Formula  Symmetry  Case  Functional  Result
monoclinic HfO2  -  Sc-La pair (Sc_Hf–La_Hf)  DFT-r2SCAN  lowest energy found relative to the nearest pair (charge -2, 4.54 Å apart) 0.00 eV
rubidium sulfide RbS3  P21/c, #14  -  r2SCAN+rVV10  volume 29 Å³ per atom
scandium palladium germanide ScPdGe  P-62m, #189  (0001) slab, Pd3Ge2 termination above Sc3Ge  DFT-r2SCAN  work function 5.0 eV
Sr2YbSbO6(010) surface  P21/c, #14  O termination above O and SrO  DFT-r2SCAN  outer atoms move out from slab middle (O) -0.34 Å